Computed values

r2SCAN+rVV10 with HSE06 band edges gives F-43m InAs(100) on F-43m ZnTe(100), fit 2 (remark: this method missed its lab check) a conduction band offset (InAs relative to ZnTe) of -1.88 eV.
r2SCAN+rVV10 with HSE06 band edges gives R3c LiTaO3(11-20) on Pm-3m LaAlO3(110) a valence band offset (LiTaO$_{3}$ relative to LaAlO$_{3}$) of -0.47 eV and a conduction band offset (LiTaO$_{3}$ relative to LaAlO$_{3}$) of -0.09 eV.
a dielectric-dependent hybrid + spin-orbit coupling predicts that PbHfO3/BaHf0.75Sn0.25O3 on BaHf0.75Sn0.25O3(001) (remark: this method failed a lab check: barrier for electrons) has a conduction band offset (BaHf$_{0.75}$Sn$_{0.25}$O$_{3}$ relative to PbHfO$_{3}$) of 1.861 eV.
r2SCAN+rVV10 with HSE06 band edges predicts that Ni$_{2}$Si (100) on a ScN (100) substrate (remark: this method failed a lab check: a barrier's change between two metals on one substrate) has an n-SBH of 0.15 eV and a p-SBH of 0.77 eV.